Au6Mg5 (space group Immm, No. 71)
functional: DFT-r2SCAN
formation energy: -0.52 eV/atom

CrMoB2 (space group I4_1md, No. 109)
functional: DFT-r2SCAN
formation energy: -0.45 eV/atom

CrScAsO6 (space group P4_2nm, No. 102)
functional: r²SCAN+U
formation energy: -2.27 eV/atom

TaRhCrO6 (space group P4_2nm, No. 102)
functional: r²SCAN+U
formation energy: -2.23 eV/atom

RhZrHf4 (space group P4/mmm, No. 123)
functional: DFT-r2SCAN
formation energy: -0.29 eV/atom

AgTlSbTe3 (space group P2_1/m, No. 11)
functional: r²SCAN+rVV10
formation energy: -0.14 eV/atom

PuCsBr5 (space group P-1, No. 2)
functional: r²SCAN+rVV10
formation energy: -1.75 eV/atom

BiLa6Te5 (space group C2/m, No. 12)
functional: r²SCAN+rVV10
formation energy: -1.76 eV/atom

Pd4TiZrHfAs4 (space group Pm, No. 6)
functional: DFT-r2SCAN
formation energy: -0.84 eV/atom

Ce6PuO12 (space group R-3)
functional: r²SCAN+U
formation energy: -3.79 eV/atom

La8Au2Ga (space group C2/m)
functional: DFT-r2SCAN
formation energy: -0.46 eV/atom

IrPb2AgO6 (space group R3, No. 146)
functional: DFT-r2SCAN
formation energy: -0.86 eV/atom

Al3Fe4Ta (space group P4/mmm, No. 123)
functional: DFT-r2SCAN
formation energy: -0.19 eV/atom

PdCoLaGe2 (space group I-4m2, No. 119)
functional: DFT-r2SCAN
formation energy: -0.71 eV/atom

TcMg2Na3O6 (space group C2/m, No. 12)
functional: DFT-r2SCAN
formation energy: -2.18 eV/atom

C3HI2NS (space group P2_1/c, No. 14)
functional: r²SCAN+rVV10
formation energy: 0.28 eV/atom